With WC, we obtain for a film, in (100) orientation, of Pd8SbTe2 (about 7 Å thick (on the ordered crystal's own axes), with Se for the outermost Te) an E_vac − EF of 4.76 eV.

With r²SCAN+rVV10, we obtain for a 2D sheet of Hf2VSnSe8 (P2/m, no. 10) (2 layers) (remark: not the ground state) a magnetization M of 0.08 Bohr magnetons per atom.